AuGe3Ni4Y2 (No. 115) was studied in DFT (r2SCAN), where its unscreened Drude plasma energy equals 4.53 eV, its minimum unscreened plasma energy over polarizations equals 3.73 eV, its energy of the lowest plasmon mode equals 15.18 eV, its −ε_1/ε_2 at 633 nm equals 0.19, its solar absorptance at zero transmittance equals 40 % and its luminous transmittance T_lum for a 10 nm thin film equals 31 %.
Within DFT (r2SCAN), Sc4RuGa (P4/mmm) is found to have a Ga 4p orbital occupancy per atom of 2.5 and an occupied Ga 4p band centre relative to E_F of -2.26 eV.
ZnTiWO6 (P-31c) was studied in DFT (r2SCAN), where its bulk modulus K equals 156 GPa.
Cu2F6Ga (No. 58) was studied in r²SCAN+U, where its modulus of the gallium nuclear quadrupole coupling e²Qq/h equals 8.52 MHz and its highest nuclear quadrupole resonance frequency of gallium equals 4.29 MHz.